Simulation summary

## AgC2N3 (Cmcm)
r2SCAN+D3(BJ) results
density: 3.576 g/cm3
average nearest-neighbor distance ⟨d_NN⟩: 1.334 Å
a-axis lattice constant: 3.397 Å
lattice constant b: 5.892 Å
lattice constant c: 16.14 Å
Ag-site bond length averaged over the 2 nearest neighbours: 2.044 Å

## trigonal Nb₂SrCa₃O₉ (P-3m1, No. 164)
HSE06 results
density: 3.975 g/cm3
average nearest-neighbor distance ⟨d_NN⟩: 2.076 Å
a-axis lattice constant: 5.659 Å
lattice constant c: 8.098 Å
average first-shell bond length around the Ca site: 2.746 Å

## orthorhombic Al₂RhIr (Cmme, No. 67)
r2SCAN results
density: 10.47 g/cm3
average nearest-neighbor distance ⟨d_NN⟩: 2.570 Å
a-axis lattice constant: 5.331 Å
lattice constant b: 7.976 Å
lattice constant c: 5.209 Å
Rh-site bond length averaged over the 12 nearest neighbours: 2.715 Å

## monoclinic Al₂Li₂SeS₃ (C2, No. 5)
HSE06 results
density: 2.451 g/cm3
average nearest-neighbor distance ⟨d_NN⟩: 2.320 Å
a-axis lattice constant: 11.73 Å
lattice constant b: 5.612 Å
lattice constant c: 5.674 Å
angle between the a and c axes of the conventional cell: 118.1 °

## tetragonal AlGaAg₂Se₄ (I-4, No. 82)
r2SCAN results
density: 5.271 g/cm3
average nearest-neighbor distance ⟨d_NN⟩: 2.467 Å
a-axis lattice constant: 6.011 Å
lattice constant c: 10.96 Å
Se-site bond length averaged over the 2 nearest neighbours: 2.410 Å

## tetragonal PdTaHg (P4/nmm, No. 129)
PBEsol results
density: 15.28 g/cm3
average nearest-neighbor distance ⟨d_NN⟩: 2.820 Å
a-axis lattice constant: 2.869 Å
lattice constant c: 12.88 Å
Ta-site bond length averaged over the 14 nearest neighbours: 3.043 Å

## HfPtS2 (R-3m)
r2SCAN results
density: 8.982 g/cm3
average nearest-neighbor distance ⟨d_NN⟩: 2.323 Å
a-axis lattice constant: 3.526 Å
lattice constant c: 22.54 Å
Pt-site bond length averaged over the 2 nearest neighbours: 2.253 Å

## orthorhombic Au₃AgY₄Te₂ (Imm2, No. 44)
PBEsol results
density: 8.468 g/cm3
average nearest-neighbor distance ⟨d_NN⟩: 2.916 Å
a-axis lattice constant: 4.555 Å
lattice constant b: 14.34 Å
lattice constant c: 7.865 Å
mean nearest-neighbour (NN) distance of silver for a coordination number of 3: 2.600 Å

## orthorhombic Pd₃PtMo₂ (Pmm2, No. 25)
PBEsol results
density: 13.38 g/cm3
average nearest-neighbor distance ⟨d_NN⟩: 2.706 Å
a-axis lattice constant: 2.733 Å
lattice constant b: 3.921 Å
lattice constant c: 8.182 Å
Mo-site bond length averaged over the 12 nearest neighbours: 2.742 Å

## PbPtS3Se (C2/m)
r2SCAN results
density: 6.473 g/cm3
average nearest-neighbor distance ⟨d_NN⟩: 2.465 Å
a-axis lattice constant: 12.91 Å
lattice constant b: 7.285 Å
lattice constant c: 7.699 Å
angle between the a and c axes of the conventional cell: 125.1 °

## orthorhombic PbHgCu₂S₂Se₂ (Fmm2, No. 42)
r2SCAN results
density: 6.595 g/cm3
average nearest-neighbor distance ⟨d_NN⟩: 2.403 Å
a-axis lattice constant: 8.114 Å
lattice constant b: 8.172 Å
lattice constant c: 11.50 Å
Pb-site bond length averaged over the 4 nearest neighbours: 2.670 Å

## monoclinic TiHfTe₆ (Pm, No. 6)
rVV10 results
density: 7.013 g/cm3
average nearest-neighbor distance ⟨d_NN⟩: 2.902 Å
a-axis lattice constant: 6.011 Å
lattice constant b: 3.874 Å
lattice constant c: 10.18 Å
angle between the a and c axes of the conventional cell: 97.69 °